Computed values

Within DFT-r2SCAN, ZrNi7 (space group P-6m2) (on the lattice of NbNi7) is found to have a transverse sound velocity v_t of the polycrystalline aggregate of 2.699 km/s and a Debye temperature derived from elastic moduli of 404.2 K. Within SevenNet-l3i5 (machine-learned potential), BeSb2Si (space group #38) is found to have a transverse sound velocity v_t of the polycrystalline aggregate of 2.206 km/s and a Debye temperature derived from elastic moduli of 252.8 K. Cu3BrI2 (space group Imm2) was studied in DFT-r2SCAN, where its transverse sound velocity v_t of the polycrystalline aggregate equals 1.627 km/s and its Debye temperature derived from elastic moduli equals 184.5 K. Within SevenNet-0 (machine-learned potential), K2SSe3SrZn2 (space group #1) (P1 ordering, 44% unlike pairs) is found to have a transverse sound velocity v_t of the polycrystalline aggregate of 1.654 km/s and a Debye temperature derived from elastic moduli of 180.0 K. Within PET-OMat-S (machine-learned potential), SSeZr2 (space group #39) is found to have a transverse sound velocity v_t of the polycrystalline aggregate of 2.189 km/s and a Debye temperature derived from elastic moduli of 271.5 K. Within DFT-PBEsol, CrMo2C2 (space group R-3m) is found to have a transverse sound velocity v_t of the polycrystalline aggregate of 3.628 km/s and a Debye temperature derived from elastic moduli of 550.1 K. TaIr3 (space group R-3m) was studied in DFT-r2SCAN, where its transverse sound velocity v_t of the polycrystalline aggregate equals 3.150 km/s and its Debye temperature derived from elastic moduli equals 423.9 K. Co3Pt4Cu5 (space group P3m1) was studied in DFT-PBEsol, where its transverse sound velocity v_t of the polycrystalline aggregate equals 2.400 km/s and its Debye temperature derived from elastic moduli equals 343.8 K.